Computed values

| compound | method | remark | dissociation enthalpy at 298 K [kJ/mol] |
|---|---|---|---|
| gas-phase reaction [Hf(OEt)4]2 → 2 Hf(OEt)4 | ωB97M(2)//PBE0-D3(BJ) | not checked against measurements | 172.4 |